Simulation summary

PBEsol gives rhombohedral intermetallic Sc3Rh4Zn in R-3m a K0 of 162 GPa.
r2SCAN gives orthorhombic ScAgSnS4 (scandium silver tin sulfide) in Imma a K0 of 71 GPa.
PET-OMAD-S (machine-learned potential) predicts that tetragonal PbSn4STe4 in I4/mmm has a K0 of 44 GPa.
PET-MAD-S 1.6 (machine-learned potential) gives rhombohedral intermetallic SrMg2Rh in R3m a K0 of 39 GPa.
PBEsol predicts that trigonal intermetallic TiTa2Ru6Al3 in P-3m1 has a K0 of 248 GPa.
PET-MAD-S 1.6 (machine-learned potential) gives orthorhombic MgY3Pd2CuAl2 in Amm2 a K0 of 73 GPa.
PBEsol predicts that trigonal RbCdSbBr6 in P312 has a K0 of 12 GPa.
PET-OMAD-S (machine-learned potential) gives orthorhombic intermetallic V5Ru in Cmmm a K0 of 199 GPa.
PET-MAD-S 1.6+D3(BJ) (machine-learned potential) predicts that Li4CuNCl2 in Immm has a K0 of 42 GPa.
SevenNet-l3i5 (machine-learned potential) gives tetragonal BSi2P in I-42d a K0 of 98 GPa.
r2SCAN gives AgZnCdAlS4 in I-4 a K0 of 70 GPa.
GFN1-xTB (tight binding) gives monoclinic Al3BAs4 in Cm a K0 of 80 GPa.